Simulation summary

Compound & Space group & System & Method & Result \\
\hline
ZrTi2N3 & I4/mmm & - & DFT (PBEsol) & resistivity from phonons at 300 K (in the basal plane) 21.78 μΩ cm; resistivity from phonons at 300 K (along c) 40.01 μΩ cm; electron-phonon coupling constant λ 0.808; electrons' mean free path at 300 K 3.388 nm \\
2H-SiC & P63mc & started as wurtzite & GFN1-xTB (tight binding) & energy relative to the zinc blende structure 40.90 meV/atom \\